formula  space group  system  method  remark  result  experimental value
orthorhombic RbNa2Bi (101) surface  Pmmn, no. 59  -  r²SCAN+rVV10  -  surface energy 0.32 J/m²  -
rhombohedral GeSb2Te4  R3m, no. 160  -  a fit to the RPA's screening (on r²SCAN's bands)  -  inverse range of the screening 1.17 Å⁻¹  -
cubic Ti3Zn2O (221) surface  P4132, no. 213  -  r²SCAN  on the Zn side of (221), next to Ti  barrier to splitting adsorbed H2 in r2SCAN 0.10 eV; energy of H2's fragments side by side in r2SCAN -2.07 eV; transition-state energy for splitting H2 in r2SCAN -0.29 eV  -
cubic ordered Mg0.75Cd0.25S  P-43m, no. 215  -  HSE06  -  volume 23.3 Å³ per atom  -
cubic antiperovskite MgNi3C (111) surface  -  no spin  PBEsol  -  work function 4.71 eV  -
monoclinic Fe2Nb5VSe20  Pm, no. 6  -  r²SCAN+rVV10  -  energy of formation -0.72 eV per atom  -
Ni2ZnSi2  P-3m1  (11-20) surface, no spin  r²SCAN  -  work function 4.91 eV  -
orthorhombic DyMoB4  Pbam, no. 55  -  r²SCAN+rVV10  -  volume 10.5 Å³ per atom  -
monoclinic Rb2Mo(O2)4  P21/c, no. 14  -  r²SCAN+rVV10  or more  electron mass in the heaviest direction 50 mₑ  -
monoclinic CaAl2O4  P21, no. 4  -  r²SCAN+rVV10  -  energy of formation -3.36 eV per atom  CaAl2O4 (P21/c): formation enthalpy -556.18 kcal/mol (298 K)
tetragonal PbTiO3  P4mm, no. 99  -  HSE06 with spin-orbit coupling where it matters, at 300 K  -  density-of-states mass of the electrons in HSE06 3.23 mₑ  -
LiPd2Ag  I4/mmm  (116) surface  r²SCAN  -  surface energy 1.27 J/m²  -
La2Sn2O7 pyrochlore (111) surface  -  -  r²SCAN  may be polar  surface energy 1.50 J/m²  -
TlMnTeO6  P312  -  r²SCAN  -  density 6.86 g/cm³; energy above competing phases 34 meV/atom; cohesive energy 4.04 eV/atom; states at Fermi level 0.22 per eV per atom  -
MgTe2O5  Pbcn  -  r²SCAN+rVV10  -  theoretical least direct gap 2.69 eV  -
tetragonal Cu16MgFe7Sn8Se32  I-42m, no. 121  -  r²SCAN  -  shear modulus 24 GPa; Young's modulus 64 GPa  -